HSE06 run on ordered In₀.₈Ga₀.₂P₀.₈Sb₀.₂(100) surface (Imm2, No. 44), 8.4 Å film finished: IP = 4.94 eV
r2SCAN run on scheelite-type lithium scandium tetrafluoride(001) surface, 10.0 Å film finished: IP = 9.69 eV
HSEsol run on ordered HgSe₀.₆Te₀.₄(010) surface (Imm2, No. 44), 11.1 Å film finished: IP = 5.50 eV
mTASK run on CaAl₂Te₄(100) surface (I422, No. 97), 16.0 Å film finished: IP = 6.04 eV
PBEsol run on AgBr₃(112̄0) surface (R3̄m, No. 166), 6.3 Å film finished: IP = 6.20 eV
HSE06 run on ordered Sn₀.₄Ge₀.₆S₀.₄Se₀.₆(010) surface (Cm, No. 8), 5.9 Å film finished: IP = 4.76 eV
PBEsol run on ordered Mg₀.₅Zn₀.₅O(100) surface (P4/nmm, No. 129), 6.0 Å film finished: IP = 4.78 eV
r2SCAN run on Y2MnAsO8 (I-4m2), (100) surface, 7.1 Å film finished: IP = 6.46 eV
mBEEF run on CsRbCd2P2 (P-3m1), (11-20) surface, 8.8 Å film finished: IP = 3.65 eV
LDA run on MgSnGe₂O₆(001) surface (C2/c, No. 15), 8.0 Å film finished: IP = 6.30 eV
HSE06 run on La₃NPSb(010) surface (P2₁/m, No. 11), 12.9 Å film finished: IP = 3.20 eV
r2SCAN run on CsPSSe2 (Immm), (110) surface, 22.7 Å film finished: IP = 5.03 eV
HSE06 run on BaV₂F₆(101̄1) surface (P3̄1m, No. 162), 14.3 Å film (remark: not the ground state) finished: IP = 4.02 eV
HSE06 run on MgLa₂HfO₆(112̄0) surface (R3̄, No. 148), 8.6 Å film finished: IP = 6.62 eV
HSE06 run on CdSnO3 (P21/m), (010) surface, 8.1 Å film finished: IP = 6.66 eV
r2SCAN run on PtSnS (Pca21), (100) surface, 15.3 Å film finished: IP = 4.81 eV
SCAN run on KIBr₂(112̄0) surface (R3̄m, No. 166), 7.9 Å film finished: IP = 5.94 eV
HISS+SOC run on Cs2TlCl5 (I4mm), (100) surface, 19.3 Å film finished: IP = 8.41 eV
r2SCAN run on BeTlBr3 (C2/m), (001) surface, 16.3 Å film finished: IP = 6.89 eV
vdW-DF2 run on lutetium digermanate (Lu₂Ge₂O₇) (C2/m, No. 12), (110) face, 16.1 Å film finished: IP = 6.98 eV
LDA run on NaAgF₂(100) surface (C2/m, No. 12), 8.2 Å film finished: IP = 6.19 eV
HSE06 run on BaAg₂Te₂(010) surface (Pnma, No. 62), 9.2 Å film finished: IP = 4.68 eV
HSE06 run on CdSn3Te4 (P4/mmm), (110) surface, 9.3 Å film finished: IP = 4.44 eV
PBEsol run on NaAlPo₂(101) surface (I4/mcm, No. 140), 10.7 Å film finished: IP = 4.75 eV
PBEsol run on La₂YCu₃O₆(110) surface (C2/m, No. 12), 7.2 Å film finished: IP = 4.02 eV
PBEsol run on zinc monoxide (ZnO) (R3m, No. 160), (112̄0) face, 6.4 Å film finished: IP = 6.09 eV [experiment: ZnO (P63mc): ionisation energy 7.7 eV (hole-blocking layer, quoted as HOMO level)]
r2SCAN run on ordered Cd₀.₆Zn₀.₄S₀.₄Se₀.₆(112̄0) surface (R3m, No. 160), 4.1 Å film finished: IP = 6.14 eV
r2SCAN run on SnGe3 (C2), (100) surface, 16.7 Å film, hydrogen-capped finished: IP = 4.42 eV
r2SCAN+D4 run on BiInSb2Se6 (Cm), sheet, 1 layer (remark: doubtful) finished: IP = 5.61 eV
r2SCAN run on HfZrTiS₆, 2D sheet finished: IP = 6.56 eV
r2SCAN run on hashemite (barium chromate(VI)), (100) face, 9.0 Å film finished: IP = 5.77 eV
PBEsol run on Li₃BrI₂(010) surface (Imm2, No. 44), 13.1 Å film finished: IP = 6.72 eV